DFT results

| Formula | Symmetry | Theory | Transverse acoustic velocity v<sub>T</sub> in polycrystalline form [km/s] | Θ<sub>D</sub> (elastic) [K] |
|---|---|---|---|---|
| CsRbHfBr<sub>6</sub> | I-4, No. 82 | PET-MAD-S 1.6 (machine-learned potential) | 1.171 | 118.5 |
| SnSi5 | Imm2 | DFT (PBEsol) | 4.001 | 471.1 |
| K<sub>4</sub>Ca<sub>2</sub>Cd<sub>2</sub>BiSb<sub>3</sub> | Fmm2, No. 42 | PET-MAD-S 1.6 (machine-learned potential) | 1.815 | 183.0 |
| ordered ZrSi<sub>0.5</sub>Ge<sub>0.5</sub>O<sub>4</sub> | I-4m2, No. 119 | DFT (PBEsol) | 4.280 | 634.5 |